First-principles data

DFT-PBEsol run on α-Al2O3, Bi on Al's site, neutral finished: Bi–O interatomic distance (3 closest O neighbours) = 2.14 Å, radial force constant kr between Bi and each of its 3 nearest O neighbours = 12.7 eV/Å², d(Bi–O) for the 4th–6th nearest O atoms = 2.34 Å, Bi–O stretching force constant for the 4th to 6th nearest O atoms = 3.4 eV/Å²